First-principles data

formula & system & functional & remark & result \\
\hline
Ga2O3 (amorphous) & O atom (bonded to 4 Ga; to 3 Ga without the defect; 3.07 Å from the defect) at an O vacancy with one H 2.5 Å away (charge -1; as H on metal; the missing O was bonded to 3 Ga; the metals nearest to the vacant site are Ga at 1.1 Å, Ga at 1.6 Å, Ga at 2.5 Å, Ga at 3.1 Å and Ga at 3.4 Å) & DFT (r2SCAN) & not checked against measurements; a learned potential made the glass; metals trap two of the electrons; without the cell's charged background, about 0.2 eV higher per unit of positive charge; with the core hole its sign may differ & initial-state O 1s binding energy relative to the average for oxygen in the defect-free film 0.57 eV; initial-state contribution to the O 1s binding energy shift, referenced to the same atom with no defect present 0.48 eV \\
amorphous In-Ga-Zn oxide (In:Ga:Zn = 3:2:1) & O atom (bonded to 2 In and 1 Ga; 3.20 Å from the defect) at an O vacancy (charge +2; the missing O was bonded to 4 In; nearest metals In at 2.4 Å, In at 2.4 Å, In at 2.6 Å, In at 2.7 Å and Ga at 3.3 Å) & DFT (r2SCAN) & not checked against measurements; a learned potential made the glass; includes a lasting rearrangement of the glass; without the cell's charged background, about 0.2 eV higher per unit of positive charge; with the core hole its sign may differ & initial-state O 1s binding energy relative to the average for oxygen in the defect-free film 0.00 eV; initial-state contribution to the O 1s binding energy shift, referenced to the same atom with no defect present -0.12 eV \\
amorphous mixed oxide of indium, gallium and zinc in the atomic proportions 4:1:1 & O atom (bonded to 3 In; 3.30 Å from the defect) at interstitial H (charge +1; as a hydroxyl; nearest metals In at 2.4 Å, In at 2.6 Å, In at 2.7 Å, Ga at 2.8 Å and Ga at 2.8 Å) & DFT (r2SCAN) & not checked against measurements; a learned potential made the glass; includes a lasting rearrangement of the glass; without the cell's charged background, about 0.2 eV higher per unit of positive charge; with the core hole its sign may differ & initial-state O 1s binding energy relative to the average for oxygen in the defect-free film -0.56 eV; initial-state contribution to the O 1s binding energy shift, referenced to the same atom with no defect present -0.05 eV \\
amorphous mixed oxide of indium, gallium and zinc in the atomic proportions 1:1:4 & O atom (bonded to 4 Zn; 2.82 Å from the defect) at an O vacancy with one H 2.9 Å away (charge -1; as H on metal; the missing O was bonded to 4 Zn; the metals nearest to the vacant site are Zn at 1.1 Å, Zn at 1.6 Å, Zn at 2.2 Å, Zn at 3.2 Å and Zn at 3.3 Å) & DFT (r2SCAN) & not checked against measurements; a learned potential made the glass; metals trap two of the electrons, and in HSE06 such forms are almost never as stable as charge +1; includes a lasting rearrangement of the glass; without the cell's charged background, about 0.2 eV higher per unit of positive charge; with the core hole its sign may differ & initial-state O 1s binding energy relative to the average for oxygen in the defect-free film -0.24 eV; initial-state contribution to the O 1s binding energy shift, referenced to the same atom with no defect present -0.28 eV \\
a-InZnO (In:Zn = 1:2) & O atom (neighbours Zn at 1.93 Å (which has 4 O), Zn at 1.96 Å (4 O), In at 2.17 Å (6 O), In at 2.35 Å (6 O)), non-defective cell, melt-quench realization 3 & DFT (r2SCAN) & not checked against measurements; a learned potential made the glass & initial-state O 1s binding energy relative to the average for oxygen in the defect-free film -0.16 eV \\
a-InGaO (In:Ga = 1:5) & O atom (bonded to 1 In and 2 Ga; 3.66 Å from the defect) at an O vacancy holding two H (charge +2; as one H on metal and a hydroxyl; the missing O was bonded to 1 In and 2 Ga; nearest metals Ga at 1.8 Å, Ga at 1.9 Å, In at 2.3 Å, Ga at 3.1 Å and Ga at 3.3 Å) & DFT (r2SCAN) & not checked against measurements; a learned potential made the glass; without the cell's charged background, about 0.2 eV higher per unit of positive charge; with the core hole its sign may differ & initial-state O 1s binding energy relative to the average for oxygen in the defect-free film 0.35 eV; initial-state contribution to the O 1s binding energy shift, referenced to the same atom with no defect present -0.02 eV \\
amorphous mixed oxide of indium, gallium and zinc in the atomic proportions 2:1:2 & O atom (bonded to 3 In and 1 Zn; 3.87 Å from the defect) at two interstitial H from a split H2 (charge 0; as one H on metal and a hydroxyl; the metals nearest to either H are Zn at 1.6 Å, In at 2.7 Å, In at 2.8 Å, Zn at 2.8 Å and In at 3.1 Å) & DFT (r2SCAN) & not checked against measurements; a learned potential made the glass; with the core hole its sign may differ & initial-state O 1s binding energy relative to the average for oxygen in the defect-free film 0.09 eV; initial-state contribution to the O 1s binding energy shift, referenced to the same atom with no defect present -0.07 eV \\
amorphous mixed oxide of indium, gallium and zinc in the atomic proportions 2:1:3 & O atom (bonded to 3 In and 1 Zn; 3.16 Å from the defect) at interstitial H (charge +1; as a hydroxyl; nearest metals Zn at 2.4 Å, Zn at 2.4 Å, In at 2.5 Å, In at 2.6 Å and In at 2.7 Å) & DFT (r2SCAN) & not checked against measurements; a learned potential made the glass; without the cell's charged background, about 0.2 eV higher per unit of positive charge; with the core hole its sign may differ & initial-state O 1s binding energy relative to the average for oxygen in the defect-free film -0.23 eV; initial-state contribution to the O 1s binding energy shift, referenced to the same atom with no defect present 0.18 eV \\
a-GaZnO (Ga:Zn = 1:1) & O atom (bonded to 2 Ga and 1 Zn; 3.25 Å from the defect) at interstitial H (charge +1; as a hydroxyl; nearest metals Ga at 2.3 Å, Ga at 2.3 Å, Zn at 2.4 Å, Ga at 2.7 Å and Zn at 3.0 Å) & DFT (r2SCAN) & not checked against measurements; a learned potential made the glass; includes a lasting rearrangement of the glass; without the cell's charged background, about 0.2 eV higher per unit of positive charge; with the core hole its sign may differ & initial-state O 1s binding energy relative to the average for oxygen in the defect-free film 0.05 eV; initial-state contribution to the O 1s binding energy shift, referenced to the same atom with no defect present -0.04 eV \\
a-GaZnO (Ga:Zn = 2:1) & O atom (bonded to 3 Ga; 3.43 Å from the defect) at an O vacancy holding one H (charge +1; as H on metal; the missing O was bonded to 2 Ga and 2 Zn; nearest metals Zn at 1.9 Å, Ga at 1.9 Å, Zn at 2.4 Å, Ga at 2.4 Å and Zn at 3.4 Å) & DFT (r2SCAN) & not checked against measurements; a learned potential made the glass; without the cell's charged background, about 0.2 eV higher per unit of positive charge; with the core hole its sign may differ & initial-state O 1s binding energy relative to the average for oxygen in the defect-free film 0.03 eV; initial-state contribution to the O 1s binding energy shift, referenced to the same atom with no defect present 0.26 eV \\
amorphous In-Ga-Zn oxide (In:Ga:Zn = 5:1:6) & O atom (bonded to 1 In and 2 Zn; 3.20 Å from the defect) at an O vacancy with one H 3.7 Å away (charge -1; as H on metal; the missing O was bonded to 2 In and 2 Zn; the metals nearest to the vacant site are Zn at 1.8 Å, In at 2.0 Å, Zn at 2.3 Å, In at 2.7 Å and In at 3.4 Å) & DFT (r2SCAN) & not checked against measurements; a learned potential made the glass; it may ionize in a larger cell; metals trap two of the electrons, and in HSE06 such forms are almost never as stable as charge +1; without the cell's charged background, about 0.2 eV higher per unit of positive charge; with the core hole its sign may differ & initial-state O 1s binding energy relative to the average for oxygen in the defect-free film 0.30 eV; initial-state contribution to the O 1s binding energy shift, referenced to the same atom with no defect present 0.02 eV \\
amorphous mixed oxide of indium, gallium and zinc in the atomic proportions 2:3:1 & O atom (bonded to 1 In, 1 Ga and 1 Zn; 3.01 Å from the defect) at an O vacancy (charge 0; the missing O was bonded to 3 In; nearest metals In at 1.4 Å, In at 2.1 Å, In at 2.2 Å, Ga at 3.1 Å and Zn at 3.3 Å) & DFT (r2SCAN) & not checked against measurements; a learned potential made the glass; with the core hole its sign may differ & initial-state O 1s binding energy relative to the average for oxygen in the defect-free film -0.36 eV; initial-state contribution to the O 1s binding energy shift, referenced to the same atom with no defect present -0.23 eV \\
amorphous In-Ga-Zn oxide (In:Ga:Zn = 1:4:1) & O atom (bonded to 3 Ga; 3.06 Å from the defect) at an O vacancy (charge 0; the missing O was bonded to 3 In and 1 Ga; nearest metals Ga at 1.6 Å, In at 1.8 Å, In at 2.6 Å, In at 2.7 Å and Ga at 3.2 Å) & DFT (r2SCAN) & not checked against measurements; a learned potential made the glass; with the core hole its sign may differ & initial-state O 1s binding energy relative to the average for oxygen in the defect-free film -0.12 eV; initial-state contribution to the O 1s binding energy shift, referenced to the same atom with no defect present -0.16 eV \\
InGaZnO4 (amorphous) & O atom (bonded to 2 In and 1 Ga; 2.58 Å from the defect) at an O vacancy with one H 2.7 Å away (charge -1; as H on metal; the missing O was bonded to 1 In and 3 Zn; the metals nearest to the vacant site are In at 1.4 Å, Zn at 2.2 Å, Zn at 2.4 Å, Zn at 3.0 Å and In at 3.2 Å) & DFT (r2SCAN) & not checked against measurements; a learned potential made the glass; metals trap two of the electrons, and in HSE06 such forms are almost never as stable as charge +1; includes a lasting rearrangement of the glass; without the cell's charged background, about 0.2 eV higher per unit of positive charge; with the core hole its sign may differ & initial-state O 1s binding energy relative to the average for oxygen in the defect-free film 0.16 eV; initial-state contribution to the O 1s binding energy shift, referenced to the same atom with no defect present 0.46 eV \\
a-InZnO (In:Zn = 1:3) & O atom (bonded to 2 In and 2 Zn; 3.33 Å from the defect) at interstitial H (charge +1; as a hydroxyl; nearest metals Zn at 2.3 Å, Zn at 2.5 Å, Zn at 2.5 Å, Zn at 2.5 Å and In at 2.6 Å) & DFT (r2SCAN) & not checked against measurements; a learned potential made the glass; without the cell's charged background, about 0.2 eV higher per unit of positive charge; with the core hole its sign may differ & initial-state O 1s binding energy relative to the average for oxygen in the defect-free film 0.63 eV; initial-state contribution to the O 1s binding energy shift, referenced to the same atom with no defect present 0.10 eV \\
a-InGaO (In:Ga = 1:2) & O atom (bonded to 3 Ga; 3.11 Å from the defect) at an O vacancy (charge +2; the missing O was bonded to 3 Ga; nearest metals Ga at 1.9 Å, Ga at 2.2 Å, Ga at 2.6 Å, In at 2.8 Å and Ga at 3.1 Å) & DFT (r2SCAN) & not checked against measurements; a learned potential made the glass; includes a lasting rearrangement of the glass; without the cell's charged background, about 0.2 eV higher per unit of positive charge; with the core hole its sign may differ & initial-state O 1s binding energy relative to the average for oxygen in the defect-free film 0.26 eV; initial-state contribution to the O 1s binding energy shift, referenced to the same atom with no defect present 0.01 eV \\
amorphous Ga-Zn oxide (Ga:Zn = 5:1) & O atom (bonded to 2 Ga and 1 Zn; 2.63 Å from the defect) at an O vacancy holding two H (charge 0; as two H on metals; the missing O was bonded to 3 Ga; nearest metals Ga at 1.7 Å, Ga at 1.9 Å, Ga at 2.1 Å, Zn at 2.9 Å and Ga at 3.0 Å) & DFT (r2SCAN) & not checked against measurements; a learned potential made the glass; with the core hole its sign may differ & initial-state O 1s binding energy relative to the average for oxygen in the defect-free film 0.14 eV; initial-state contribution to the O 1s binding energy shift, referenced to the same atom with no defect present -0.19 eV \\
amorphous Ga-Zn oxide (Ga:Zn = 1:5) & O atom (bonded to 4 Zn; 3.42 Å from the defect) at an O vacancy holding two H (charge 0; as two H on metals; the missing O was bonded to 1 Ga and 3 Zn; nearest metals Ga at 1.8 Å, Zn at 2.0 Å, Zn at 2.7 Å, Zn at 2.8 Å and Zn at 3.1 Å) & DFT (r2SCAN) & not checked against measurements; a learned potential made the glass; with the core hole its sign may differ & initial-state O 1s binding energy relative to the average for oxygen in the defect-free film 0.07 eV; initial-state contribution to the O 1s binding energy shift, referenced to the same atom with no defect present -0.05 eV \\
a-InGaO (In:Ga = 2:1) & O atom (bonded to 2 In and 2 Ga; 3.79 Å from the defect) at an O vacancy (charge +2; the missing O was bonded to 1 In and 2 Ga; nearest metals Ga at 2.1 Å, In at 2.2 Å, Ga at 2.6 Å, Ga at 2.8 Å and In at 3.6 Å) & DFT (r2SCAN) & not checked against measurements; a learned potential made the glass; includes a lasting rearrangement of the glass; without the cell's charged background, about 0.2 eV higher per unit of positive charge; with the core hole its sign may differ & initial-state O 1s binding energy relative to the average for oxygen in the defect-free film -0.07 eV; initial-state contribution to the O 1s binding energy shift, referenced to the same atom with no defect present 0.09 eV \\
amorphous Al2O3 on an amorphous InGa3Zn2O8 substrate & model's only O atom bonded to two Al and two Ga in the amorphous Al2O3 in a stack & PBEsol on HSE06 geometries & atoms' shifts narrowly missed their lab check; one small model of the interface & O 1s binding energy shift without final-state screening, with zero at the mean line inside the amorphous Al2O3 film 1.34 eV \\
amorphous mixed oxide of indium, gallium and zinc in the atomic proportions 1:2:1 & O atom (neighbours In at 2.12 Å (which has 5 O), In at 2.18 Å (5 O), In at 2.19 Å (5 O), In at 2.23 Å (6 O); 2.71 Å from the defect) at an O vacancy (charge +2; the missing O was bonded to 2 In, 1 Ga and 1 Zn; nearest metals In at 2.3 Å, In at 2.5 Å, Ga at 2.5 Å, Zn at 2.5 Å and In at 3.3 Å) & DFT (r2SCAN) & not checked against measurements; a learned potential made the glass; without the cell's charged background, about 0.2 eV higher per unit of positive charge; with the core hole its sign may differ & initial-state O 1s binding energy relative to the average for oxygen in the defect-free film 0.76 eV; initial-state contribution to the O 1s binding energy shift, referenced to the same atom with no defect present 0.75 eV \\
a-InZnO (In:Zn = 5:1) & O atom (neighbours Zn at 2.02 Å (which has 5 O), In at 2.14 Å (6 O), In at 2.24 Å (5 O), In at 2.29 Å (5 O)), non-defective cell, melt-quench realization 4 & DFT (r2SCAN) & not checked against measurements; a learned potential made the glass & initial-state O 1s binding energy relative to the average for oxygen in the defect-free film 0.46 eV \\
amorphous In-Ga oxide (In:Ga = 3:1) & O atom (bonded to 3 In; 3.34 Å from the defect) at interstitial H (charge -1; as a hydroxyl; nearest metals In at 2.4 Å, In at 2.6 Å, In at 2.8 Å, In at 2.8 Å and In at 3.5 Å) & DFT (r2SCAN) & not checked against measurements; a learned potential made the glass; it may ionize in a larger cell; metals trap two of the electrons, and in HSE06 such forms are almost never as stable as charge +1; includes a lasting rearrangement of the glass; without the cell's charged background, about 0.2 eV higher per unit of positive charge; with the core hole its sign may differ & initial-state O 1s binding energy relative to the average for oxygen in the defect-free film -0.13 eV; initial-state contribution to the O 1s binding energy shift, referenced to the same atom with no defect present 0.20 eV \\
amorphous mixed oxide of indium, gallium and zinc in the atomic proportions 1:1:2 & O atom (bonded to 1 In, 1 Ga and 1 Zn; 3.14 Å from the defect) at an O vacancy (charge 0; the missing O was bonded to 2 In and 1 Ga; nearest metals Ga at 1.5 Å, In at 1.7 Å, In at 2.2 Å, Ga at 3.3 Å and Ga at 3.5 Å) & DFT (r2SCAN) & not checked against measurements; a learned potential made the glass; with the core hole its sign may differ & initial-state O 1s binding energy relative to the average for oxygen in the defect-free film -0.04 eV; initial-state contribution to the O 1s binding energy shift, referenced to the same atom with no defect present -0.12 eV \\